According to RPBE//rev-vdW-DF2, the reaction [CH3][N]1[Si]2[N]([CH3])[C]12[CH3]* → cyclo[C(CH3)(NCH3)N(CH3)Si]* on Ru(10-11) (remark: a bond is so stretched that an adsorbate may be little more than its pieces; further bonds break past the saddle; the top lies below the separated reactants or products) has a reaction barrier measured from the adsorbed reactant of -0.60 eV.